beta-Si3N4 [P63/m], O on N's site next to interstitial O, charge 0, spin 1/2, on the N site with 3 Si at a mean 1.73 Å, about Cs symmetry, nucleus: Si with 1 O at 1.64 Å and 3 N at 1.71 to 1.73 Å, part of the defect, 1.64 Å from the atom with the most spin by DD-PBE0 on HSE06 geometries (remark: the isotropic part lacks core polarization) -> isotropic hyperfine constant a(²⁹Si) 20.0 MHz, axial component b of the ²⁹Si hyperfine tensor (A∥ = a + 2b) -0.68 MHz
O-site vacancy in a low-density amorphous InGaZnO4 model (5.53 g/cm³), 168-atom model no. 7 by DD-PBE0 + transition-state theory with r2SCAN prefactors (remark: a learned potential made the glass; not checked against measurements) -> log10 of the defect diffusivity in cm²/s, charge +2, 100 °C -24.2, log10 of the defect diffusivity in cm²/s, charge +2, 200 °C -19.2, log10 of the defect diffusivity in cm²/s, charge +2, 300 °C -15.9, log10 of the defect diffusivity in cm²/s, charge +2, 400 °C -13.7
SiCl4 adsorbed on Mo(321) by optB88-vdW//rev-vdW-DF2 (remark: the same calculation in rev-vdW-DF2 missed its lab check on binding energies; some starts fell apart, so it may be short-lived) -> free energy of adsorption with harmonic vibrational contributions at 200 °C and 10 Pa 0.31 eV, free energy of adsorption with harmonic vibrational contributions at 300 °C and 10 Pa 0.53 eV, free energy of adsorption with harmonic vibrational contributions at 400 °C and 10 Pa 0.76 eV
diffusion of the pair of substitutional Cu and a vacancy on N sites along the Σ5 (310)[001] symmetric tilt grain boundary in rock-salt TiN by r²SCAN (remark: not checked against measurements) -> energy barrier to migration along [001] 4.52 eV, energy barrier to migration along [1-30] 3.57 eV, excess migration barrier over bulk for the easiest direction 0.66 eV, migration barrier in the easiest direction minus the bulk's, plus the segregation energy -3.75 eV
amorphous HfO2 with 6.7 OH per nm², reaction [C6H13S]* + Hf(NMe2)4 → NMe2* + [C6H13S]Hf(NMe2)3 (Hf(NMe2)4 = tetrakis(dimethylamido)hafnium) at a full inhibitor layer of hexanethiol (bound by HexSH + OH* → C6H13S* + H2O; 4.2 per nm²), 1.19 nm² cell, gas at 10 Pa by transition-state theory on r2SCAN+rVV10 (remark: not checked against measurements; from a constrained structure, not a true saddle; in the adsorbed product the ligand only bridges to the surface; one patch of a glass that a learned potential made; the constraint may raise the top; the products lie above the transition state; the separated products may be too high; with estimated vibrations) -> base-10 logarithm of the per-site net rate in s⁻¹ at 150 °C, assuming no competing reactions -24.3, base-10 logarithm of the per-site net rate in s⁻¹ at 250 °C, assuming no competing reactions -21.2, base-10 logarithm of the per-site net rate in s⁻¹ at 350 °C, assuming no competing reactions -19.1
ferroelectric LiNbO3 [R3c], F on O's site by HSE06 (remark: this method missed its lab check on levels) -> 0–0 transition energy for hole capture starting from charge state 0 4.53 eV, lattice relaxation energy for hole capture by the 0 charge state 0.95 eV, average vibrational quantum for hole capture by a center of charge 0 86 meV, lower bound on the electron–phonon coupling strength (Huang–Rhys S) for hole capture at defect charge 0 11.1, classical NMP hole-capture barrier (initial charge state 0) 3.37 eV, emission peak energy for radiative hole capture in charge state 0 3.58 eV
alpha-quartz SiO2 [P3221], Fe migration by the interstitial mechanism, path: the lowest for long-range travel along one line, charge +1 by r²SCAN (remark: the supercell may bias an open shell's anisotropy; not checked against measurements) -> ∂Em/∂ε_biax in the (001) plane, tensile strain positive 13 meV/%, smallest signed change in migration barrier per unit tensile strain over all orientations, uniaxial stress along [100] -12 meV/%, largest (most positive) strain coefficient of the migration energy among orientations, under uniaxial tension along [100] 35 meV/%
clean α-Al2O3(0001) surface with an adsorbed Ir_2 cluster, adsorbed without reacting with the surface by r2SCAN+rVV10 (remark: this method missed its lab check; the heaped form may be barely stable, or a saddle; the flat form isn't level) -> energy of the heaped or upright form less the flat-lying form 0.85 eV
bare Cu(111) slab, reaction [C4H9S]* + HfCpCl3 → Cl* + [C4H9S]Hf(C5H5)Cl2 (HfCpCl3 = trichloro(cyclopentadienyl)hafnium) at a full inhibitor layer of butanethiol (bound by BuSH → C4H9S* + ½ H2; 6.1 per nm²), less one molecule per cell,, 1.48 nm² surface unit cell, gas-phase pressure of 10 Pa by transition-state theory on rev-vdW-DF2//r2SCAN+rVV10 (remark: not checked against measurements; from a constrained structure, not a true saddle; the top may be a constrained point on the way into the layer; with estimated vibrations) -> base-10 logarithm of the per-site net rate in s⁻¹ at 150 °C, assuming no competing reactions -21.2, base-10 logarithm of the per-site net rate in s⁻¹ at 250 °C, assuming no competing reactions -17.4, base-10 logarithm of the per-site net rate in s⁻¹ at 350 °C, assuming no competing reactions -14.8
gas-phase reaction Al(CH3)3 + HI → Al(CH3)2I + CH4 by PBE0-D3(BJ)//ωB97X-D3(BJ) (remark: the same calculation in ωB97M-V missed its lab check on activation energies) -> ΔH‡ (298 K, singlet path, vs. separated reactants) -13.4 kJ/mol
the aqueous equilibrium [Ga(H2O)6]³⁺ + C2H2O2S²⁻ ⇌ [Ga(C2H2O2S)(H2O)4]⁺ + 2 H2O, ligand, in any protonation state: thioglycolate by LC-ωPBE-D3(BJ)/SMD//B3LYP-D4 with no outer waters (remark: the same calculation in ωB97M-V/SMD missed its lab check; the method's mean absolute error on like measurements is 8.8 log units) -> lg K for complex formation at 25 °C 38.2
gaseous Al(SiH3)2⁺, singlet, cation of: bis(silyl)aluminium by ωB97X-D3(BJ) -> ZPE correction 1.354 eV
nitrogen incorporated in place of oxygen in an amorphous oxide of In, Ga and Zn in the atomic ratio 1:1:2, first coordination shell of the O site before defect formation: Zn 1.98 Å, In 2.11 Å, Zn 2.13 Å, In 2.21 Å by r²SCAN (remark: a learned potential made the glass; not checked against measurements, and a related check on crystals missed; one site in one model) -> reaction energy for filling the oxygen vacancy with ½N2 (charge state 0 → -1, Fermi level at the CBM, negative if favorable) 0.21 eV, reaction energy for filling the oxygen vacancy with ½N2 (charge state +2 → -1, Fermi level at the CBM, negative if favorable) -0.10 eV
displacement of 2 H2O from aqueous [Y(H2O)8]³⁺ by one C2H4NO2⁻ anion to form [Y(C2H4NO2)(H2O)6]²⁺, ligand, in any protonation state: glycinate by r2SCAN-D4/SMD//B3LYP-D4 with 12 explicit outer waters (remark: the same calculation in ωB97M-V/SMD missed its lab check; the method's mean absolute error on like measurements is 1.9 log units) -> lg K for complex formation at 25 °C 4.7
Co at the Σ7 (321)[-111] symmetric tilt grain boundary in bcc W, solute swapped for a W atom 0.6 Å from the plane of the boundary, one per 0.94 nm² of boundary area by r²SCAN (remark: this method missed its lab check) -> segregation energy relative to a substitutional site in bulk W (negative = favorable segregation) -1.01 eV
the reaction Ru(C2H5)Cp(CO)2* → Ru(CH3CH)Cp(CO)2* + H* on Ru(0001) by harmonic transition-state theory on rev-vdW-DF2 (remark: this method missed its lab check on barriers) -> log10 kf(200 °C) in s⁻¹ 11.5, log10 kf(300 °C) in s⁻¹ 11.8, log10 kf(400 °C) in s⁻¹ 12.0, log10 of the site-normalized backward rate constant in s⁻¹ at unit coverages, 300 °C 4.9, log10 of the probability of reaction per surface impingement from the gas at 300 °C 0.0
CH3N(a) → CH2N(a) + H(a) on NiSi(111)-Ni/Si by rev-vdW-DF2 (remark: not checked against measurements) -> energy of reaction with all species adsorbed separately -0.19 eV
MoBr4 [C2/m, No. 12] by optB88-vdW//rev-vdW-DF2 (remark: open d shells are described poorly without a U; only collinear orders in a small cell were searched) -> net magnetic moment per f.u. 0.10 μ_B, maximum local magnetic moment 0.09 μ_B
an O vacancy holding one H in amorphous In-Ga oxide (In:Ga = 1:5) by r²SCAN (remark: a learned potential made the glass; not checked against measurements) -> σ(Ea,min) over sites for a single metal-to-metal H hop, q = +1 0.58 eV, site-to-site spread (SD) of the lowest single-jump barrier, metal-site H to OH, q = +1 0.24 eV
the gas-phase reaction YCp2(OSiMe3) → YCp2 + OSiMe3 by CCSD(T)//PBE0-D3(BJ) (remark: not checked against measurements; the program warned about an electronic state) -> bond strength as the dissociation enthalpy at T = 298 K 568.6 kJ/mol
Ti(N(CH3)2)2Cp adsorbed on Si-terminated TiSi(210) (axes b < c < a) by RPBE//rev-vdW-DF2 (remark: the same calculation in rev-vdW-DF2 missed its lab check) -> reaction energy to form it from solid titanium and gaseous CH4, NH3 and H2 9.69 eV
gaseous InMe2(GeH3), name: (germyl)dimethylindium by binary-encounter-Bethe (BEB) theory on Hartree-Fock orbitals with an ωB97M-V threshold (remark: not checked against measurements) -> electron-impact total ionization cross section (TICS) at 70 eV 14.9 Å², electron-impact total ionization cross section (TICS) at 100 eV 14.2 Å², electron-impact total ionization cross section (TICS) at 200 eV 11.1 Å², electron-impact total ionization cross section (TICS) at 500 eV 6.48 Å², electron-impact total ionization cross section (TICS) at 1000 eV 3.94 Å²
amorphous In-Ga-O with In:Ga = 1:1, O atom (bonded to 1 In and 2 Ga at 1.85 to 2.05 Å), no defects, quench #1 by HSE06 on r2SCAN geometries (remark: such values missed their lab check; a learned potential made the glass) -> nuclear quadrupole coupling constant C_Q of ¹⁷O 5.92 MHz
zinc-blende InP [F-43m], interstitial P, in its lowest form at each charge by DD-r2SCAN -> (+/0) donor level above the valence band 0.97 eV, pressure coefficient of ε(+1/0) − EV 5 meV/GPa, pressure dependence of the (+1/0) level depth below EC, d(EC − ET)/dP 83 meV/GPa
Al_Ni at the Σ7 (321)[-111] STGB in CsCl-type NiAl, 1.09 solute atoms/nm² by PBEsol + Landauer transport (remark: the same calculation in r2SCAN missed its lab check on pure metals' clean boundaries; may not be converged) -> solute-induced increase in specific grain boundary resistance 0.039 fΩ m², areal resistance 0.749 fΩ m², electron reflection coefficient R (mean) 44.0 %, Landauer conductance per unit area 0.5872 ×10¹⁵ S/m²
a-Si4O5N2, one Cl2 molecule, min.-energy site, 1 cell, d(center–nearest atom) = 2.89 Å in pristine glass, min. contact d(Cl···O) = 3.02 Å by r2SCAN+rVV10 (remark: not checked against measurements; a learned potential made the glass; for the intact gas, which may also react with the glass) -> binding energy of the dissolved species in the host (free gas as zero, negative if bound) -0.51 eV, ZPE correction to the solution energy 0.03 eV
clean GaN(0001)-(2×2) with Ga adatoms, neutral Sn atom on Ga's site, surface cell area 1.05 nm² by rev-vdW-DF2//r2SCAN+rVV10 (remark: r2SCAN+rVV10 missed its lab check; the polar slab has an unscreened field) -> segregation energy from the fifth atomic layer to the top atomic layer (a threefold site) (negative if favourable) -1.90 eV, E_seg (atomic layer 5 → 3, negative if favorable) -0.27 eV
P/N co-substituted rutile TiO2 (1 Ti-site P and 1 O-site N per 8 f.u.), lowest-energy configuration found, zero stress, space group P1 by HSE06 on r2SCAN+rVV10 geometries (remark: not checked against measurements) -> theoretical VBM–CBM gap 3.10 eV
SiMe3Cl adsorbed on Si(111), with one CH3 on each top Si atom, coverage 0.87 × 10¹⁴ cm⁻², molecular state by r2SCAN+rVV10 -> slab deformation energy 0.00 eV, E_def(adsorbate) 0.00 eV, interaction term of the adsorption energy, with adsorbate and surface in their deformed geometries -0.30 eV, dispersion component of the adsorption energy from the nonlocal correlation functional -0.22 eV
isolated neutral Na–S diatomic system, lowest-energy state found, with respect to the isolated atoms by scalar-relativistic ωB97M-V (remark: not checked against measurements) -> pair interaction energy at an interatomic distance of 0.125 Å 9076.4 eV, pair interaction energy at an interatomic distance of 0.15 Å 6691.4 eV, pair interaction energy at an interatomic distance of 0.2 Å 3940.7 eV, pair interaction energy at an interatomic distance of 0.25 Å 2478.8 eV, pair interaction energy at an interatomic distance of 0.3 Å 1648.9 eV, pair interaction energy at an interatomic distance of 0.35 Å 1156.4 eV
bare Co(0001) slab, reaction AlMe2(OiPr) → C5H12AlO* + H* (by C-H scission; AlMe2(OiPr) = isopropoxodimethylaluminium), 0.84 nm² surface unit cell by r2SCAN+rVV10 -> lower bound on the saddle-point imaginary frequency 866 1/cm
an N dangling bond (backed by two Si) near the interface of Si3N4 on the polar faces of Al0.25Ga0.75N, 1.8 Å into the amorphous Si3N4 from interface 2, the N face, (000-1), of Al0.25Ga0.75N against Si3N4, total charge 0, reaction: among the atoms of N• + H2, a step that breaks N-H and N-H and forms N-Si, N-H and Si-H by r2SCAN+rVV10 (remark: one path at one site in one model; the products have a lower arrangement; not checked against measurements) -> EFS − E(DB⁰) − E(H2, gas) -0.31 eV